DFT results

Q: What does r²SCAN+U+rVV10 shifted to the HSE06 gap give for (NH4)2VOF4 (space group Pna21)?
A: The direct optical absorption onset E_onset at 1 μm⁻¹ is 4.28 eV, the computed absorption onset relative to the band gap is 0.18 eV, the direct optical absorption onset E_onset at 10 μm⁻¹ is 6.63 eV, the direct absorption coefficient at 589 nm is 0.00 per μm and the theoretical maximum power conversion efficiency of a 0.5 μm thick solar cell from direct absorption is 0.0 %.